Computed values

crystal, space group, system, method, Cl adsorption energy (BEEF-vdW) [eV]
Ni₂NaS₂, "P-3m1, trigonal", "(0001) slab, slab: large", "BEEF-vdW, on RPBE's structures", -2.09
Ni₂LiS₂, "P-3m1, trigonal", (0001) slab, "BEEF-vdW, on RPBE's structures", -1.69